AgIn5Te8 (silver indium telluride) [P-42m, #111] by strained cells' levels (r²SCAN, without spin-orbit coupling) => valence-band deformation potential 2.0 eV
CaSn2O3 (calcium tin oxide) [Pnma, #62] by strained cells' levels (r²SCAN, without spin-orbit coupling) => valence-band deformation potential 1.2 eV
Ca4Bi2O [I4/mmm] by strained cells' levels (r²SCAN, without spin-orbit coupling) => valence-band deformation potential 2.8 eV
GeAsSe [Pnna, #52] by strained cells' levels (r²SCAN, without spin-orbit coupling) => valence-band deformation potential 0.9 eV